DFT results

PET-OMat-S (machine-learned potential) predicts that ordered In0.25Ga0.25Al0.5Sb (Cm) has an incompressibility of 44 GPa.
LAK gives Ti2CN (P3m1) a calculated bandgap of 0.0 eV.
rSCAN gives ordered Ga0.6Al0.4N (Imm2) a conduction-band effective mass of 0.24 m0.
rigid-ion Morse (force field) predicts that Mg3ZnO4 (Pmm2) (+0.75% biaxial strain in the (010) plane) has a strain energy Es of 1.010 meV per atom and a mean in-plane stress σ∥ (positive = tensile) of 1.902 GPa.
PBE predicts that Ta4ZrC5 (C2/m) (biaxial ε∥ = +1.2%, (001) plane) has an electronic density of states near the Fermi level (within about 0.2 eV) of 0.295 states/eV per atom, a strain energy Es of 6.728 meV per atom and a mean in-plane stress σ∥ (positive = tensile) of 7.666 GPa.
r2SCAN gives Ti2WHfO8 (Pm) ([100] axis strained uniaxially by -3%) a V/N of 11 Å³/atom.
PBE predicts that ordered Ta0.5Nb1.5VN3 (P3m1) (biaxial ε∥ = +1.5%, (0001) plane) has an electronic density of states near the Fermi level (within about 0.4 eV) of 0.201 states/eV per atom, a strain energy Es of 9.836 meV per atom and a mean in-plane stress σ∥ (positive = tensile) of 10.20 GPa.
PET-OMat-S (machine-learned potential) predicts that Heusler Fe2VSi (constrained to the MnFe2Si lattice) has an elastic constant C11 of 244.1 GPa, an elastic constant C12 of 269.0 GPa and an elastic constant C44 of 119.4 GPa.
PBE predicts that Ga2InP3 (P63mc) has an elastic constant C13 of 30.68 GPa, an elastic constant C33 of 156.3 GPa, an elastic constant C44 of 34.44 GPa, a VRH Poisson's ratio of 0.248, an empirically estimated Vickers hardness of 6.279 GPa and an isotropic aggregate VP of 5.410 km/s.
PW91 predicts that monoclinic AlGaO3 ([010] axis strained uniaxially by +3%) has a conduction-band effective mass of 0.30 m0.
rVV10 gives ReSTe (R3m) a ΔHf of 0.0 eV/atom.
LDA predicts that Al5Cu3Ni2 (P4/mmm) has an electronic density of states near the Fermi level (within about 0.2 eV) of 0.212 states/eV per atom.
PBE gives ordered Mg0.2Zn0.8S (R3m) (biaxial ε∥ = +3%, (0001) plane) (remark: without LO-TO splitting) a highest phonon wavenumber at q = 0 (without LO–TO splitting) of 366 cm^-1.
PBE predicts that fluorite-type cobalt disilicide has an electronic density of states near the Fermi level (within about 0.2 eV) of 0.339 states/eV per atom and a mean Fermi speed of 7.499 10⁵ m/s.
PET-OMAD-S (machine-learned potential) gives TaSi2C3 (P3m1) a V/N of 12 Å³/atom.
r2SCAN+rVV10 gives SiSbAsO7 (P63) (under an applied pressure of 20 GPa) a V/N of 11 Å³/atom.
AM05 gives Na (Im-3m) a calculated bandgap of 0.0 eV. In experiments on Na (Im-3m), the band gap is 0 eV (bcc, a metal, no gap).
EAM (force field) gives L10 FePd (remark: without LO-TO splitting) a highest phonon wavenumber at q = 0 (without LO–TO splitting) of 243 cm^-1.
PBE+U predicts that Sm2Mn2O7 (Fd-3m) has a ΔHf of -2.8 eV/atom.
EAM (force field) gives fluorite-type purple plague ([001] axis strained uniaxially by +0.8%) a strain energy Es of -0.168 meV per atom and a uniaxial stress σ (positive in tension) of -0.341 GPa.
AM05 gives niobium dioxide (C2/m) (biaxial ε∥ = -1.2%, (100) plane) an electronic density of states near the Fermi level (within about 0.4 eV) of 0.288 states/eV per atom.
r2SCAN gives Al4Ni3Pt (P4/mmm) a length of lattice vector a of 2.881 Å, a lattice parameter c of 11.94 Å, a D_calc of 8.026 g cm⁻³, a nearest-neighbor distance averaged over all atoms of 2.506 Å, a minimum first-shell distance around Pt of 2.653 Å and a largest Pt–ligand distance in the first coordination shell of 3.121 Å.
PBE predicts that SnInLi2 (P63/mmc) (under an applied pressure of 2 GPa) has an electronic density of states near the Fermi level (within about 0.2 eV) of 0.499 states/eV per atom.
PET-OMat-S (machine-learned potential) predicts that CdSn2SeTe2 (P3m1) has a V/N of 30 Å³/atom.